Computed values

Q: What does a mean-field microkinetic model on RPBE//rev-vdW-DF2 (worse than guessing on published processes) give for thermal ALD of Co on Co(0001) from CoCp2, then chd (doses: 10 Pa for 2 s then 100 Pa for 10 s, with 5 s purges, chd: 1,3-cyclohexadiene) (remark: this model missed its lab check; the model has no sink for the precursor's carbon, so any that stays limits growth; saturation is unsure, as dense layers rebuild the surface; no growth of Co, with solid C favoured; that may be false, as this functional puts deposition too far uphill)?
A: The net Co growth per cycle (300 °C) is 0.00 atoms/nm² and the net Co growth per cycle (400 °C) is 0.00 atoms/nm².